DFT results

A Ga atom (bonded to 4 O; 2.80 Å from the defect) at interstitial H (charge +1; as a hydroxyl; nearest metals Ga at 2.4 Å, Ga at 2.6 Å, Ga at 2.8 Å, In at 3.1 Å and Zn at 3.1 Å) in amorphous multicomponent oxide with In, Ga and Zn cations in a mole ratio of 2:1:1 was studied in HSE06 on r²SCAN geometries (remark: such values missed their lab check; a learned potential made the glass), where its quadrupole coupling C_Q of ⁷¹Ga equals 21.4 MHz.
Within r²SCAN, Au on Ti's site in tetragonal SrTiO3 (I4/mcm) (charge +1, atom: O with 1 Au at 1.98 Å, 1 Ti at 2.01 Å and 4 Sr at 2.58 to 3.00 Å, 2.0 Å from the defect) is found to have a Bader charge of O (ground state) of -1.13 e and a change in the Bader charge of O (from the perfect crystal) of 0.18 e.
A substitutional Pt impurity at the Ta site (PtTa) in Aurivillius-phase SBT (Cmc2₁, orthorhombic) (growth conditions chosen to minimise the dopant's formation energy, chemical potentials of -0.04 eV (Pt) and -8.86 eV (Ta) referenced to the elements) was studied in r²SCAN with HSE06 band edges (remark: not checked against measurements), where its formation energy with Fermi level at valence band top (charge +4) equals -1.58 eV, its formation energy with Fermi level at valence band top (charge +2) equals 0.32 eV, its formation energy with Fermi level at valence band top (charge +1) equals 0.32 eV, its formation energy with Fermi level at valence band top (charge 0) equals 1.36 eV, its formation energy with Fermi level at valence band top (charge -1) equals 2.57 eV and its formation energy with Fermi level in mid gap equals 0.69 eV.
An N atom (in C6H18N3Sn; bonded to 2 C and Sn; accepting an H bond from O) of the adsorbed product of the step O-H* + Sn(NMe2)4 → O-Sn(NMe2)3* + HNMe2 on hydroxylated monoclinic HfO2(-111), with 2.3 terminal OH, 2.3 bridging OH and 2.3 H2O per nm² (coverage 0.76 per nm²) was studied in r²SCAN ΔSCF on r²SCAN+rVV10 geometries (remark: its lab check passed, but had no case like this; the product may have lower forms), where its core-level N 1s binding energy (from the vacuum level of the adsorbate-free surface, calibrated to one measured line) equals 402.57 eV.
Within r²SCAN ΔSCF on HSE06 geometries, an O atom (bonded to 4 Al at 1.85 to 2.11 Å; 4.6 Å from the defect's centre; 5.1 Å into the amorphous Al2O3 from the interface) at an O vacancy (charge 0; 1.9 Å into the amorphous Al2O3 from the interface) in a stack of amorphous Al2O3 on bixbyite In2O3(001) (remark: atoms' shifts narrowly missed their lab check; one small model of the interface; includes this model's interface dipole) is found to have a core-level O 1s binding-energy shift (relative to the mean line inside the bixbyite In2O3 without the defect) of 1.63 eV.
the SiH₃N(CH₃)₂* → N(CH₃)₂* + SiH₃* step on Si-terminated tetragonal-phase WSi₂(112) at an O pre-coverage of 12.9 nm⁻² (cell cross-section 1.24 nm^2) was studied in harmonic transition-state theory on r²SCAN+rVV10//rev-vdW-DF2 (remark: the same calculation in rev-vdW-DF2 missed its lab check on clean surfaces' barriers; the surface itself rearranges; may include a further rebuilding of the surface; may be too fast, as any rise to the separated fragments isn't counted), where its log10 of the forward rate constant in s⁻¹ (200 °C) equals -7.7, its log10 of the forward rate constant in s⁻¹ (300 °C) equals -4.1, its log10 of the forward rate constant in s⁻¹ (400 °C) equals -1.5 and its log10 of the reaction probability per collision from the gas (300 °C, if the layer doesn't block it) equals -9.6.
A defect pair of a substitutional Ge impurity at the Si site and a substitutional C impurity at the Si site (GeSi–CSi) in beta-trisilicon tetranitride (N↑ − N↓ equivalent to 1 μB at q = -1 and 0 μB at q = -2) was studied in r²SCAN (remark: such values missed their lab check), where its relaxation energy (charge -1, from the geometry of charge -2) equals 1.81 eV, its Huang Rhys factor (charge -1, from the geometry of charge -2) equals 33, its effective phonon energy (charge -1, along the -1/-2 configuration coordinate) equals 52 meV, its relaxation energy (charge -2, from the geometry of charge -1) equals 1.33 eV, its Huang Rhys factor (charge -2, from the geometry of charge -1) equals 17 and its effective phonon energy (charge -2, along the -1/-2 configuration coordinate) equals 71 meV.
An In atom (bonded to 5 O; to 4 O without the defect; 2.83 Å from the defect) at interstitial H (charge -1; as a hydroxyl; nearest metals In at 2.6 Å, In at 2.8 Å, In at 2.8 Å, In at 2.8 Å and In at 3.2 Å) in amorphous In-Zn-O with In:Zn = 2:1 was studied in r²SCAN (remark: not checked against measurements; a learned potential made the glass; it may ionize in a larger cell; metals trap two of the electrons, and in HSE06 such forms are almost never as stable as charge +1; includes a lasting rearrangement of the glass; without the cell's charged background, about 0.2 eV higher per unit of positive charge; with the core hole its sign may differ), where its initial-state In 1s binding-energy shift (relative to its element's mean in the defect-free film) equals 0.66 eV and its initial-state In 1s binding-energy shift (relative to the same atom without the defect) equals 0.09 eV.